K$_2$TaNbS$_6$ (space group Pmm2) by PBEsol (remark: doubtful: it includes the strain energy of another functional's geometry) → ΔH$_f$ -1.01 eV/atom
PdIrSi2 (space group P21/m) by WC (remark: doubtful: it includes the strain energy of another functional's geometry) → ΔH$_f$ -0.69 eV/atom
NaLaZr$_2$O$_6$ (space group Pmma), Pmma order with 67% unlike pairs by LDA (remark: doubtful: it includes the strain energy of another functional's geometry) → ΔH$_f$ -3.53 eV/atom
MgZnO2 (space group Imma) by SevenNet-l3i5 (machine-learned potential) → ΔH$_f$ -2.00 eV/atom
TaFe$_3$ (space group Fm-3m) by MACE-MPA-0 (machine-learned potential) → ΔH$_f$ -0.08 eV/atom
SmRe$_3$FeGe$_2$ (space group Pnnm) by PBE → ΔH$_f$ -0.23 eV/atom
CdZnSe2 (space group P-4m2) by PBE+D3 → ΔH$_f$ -0.59 eV/atom
MoFe$_2$Al (space group Fm-3m) by MACE-MPA-0 (machine-learned potential) (remark: not the ground state) → ΔH$_f$ -0.20 eV/atom
barium titanium sulfide (space group P4mm) by SCAN → ΔH$_f$ -1.90 eV/atom
CdZn$_2$Te$_3$ (space group Imm2) by LDA (remark: doubtful: it includes the strain energy of another functional's geometry) → ΔH$_f$ -0.34 eV/atom
Fe2PtNi (space group Pmmm) by PBEsol → ΔH$_f$ -0.13 eV/atom
Zr$_3$Ta$_3$Ga$_4$ (space group Amm2) by rev-vdW-DF2 (remark: doubtful: it includes the strain energy of another functional's geometry) → ΔH$_f$ -0.37 eV/atom
CsRbZrCl$_6$ (space group F-43m) by SevenNet-l3i5 (machine-learned potential) → ΔH$_f$ -2.01 eV/atom
wurtzite GaP (space group P63mc) by LDA (remark: doubtful: it includes the strain energy of another functional's geometry) → ΔH$_f$ -0.38 eV/atom [experimental value: GaP (cubic, F-43m): formation enthalpy -102 kJ/mol]
Pb2Si3C5 (space group P3m1) by LAK (remark: doubtful: it includes the strain energy of another functional's geometry) → ΔH$_f$ 0.73 eV/atom
CaCl2-type CaBr2 (space group Pnnm) by PW91 → ΔH$_f$ -2.30 eV/atom [experimental value: formation enthalpy -682.8 kJ/mol]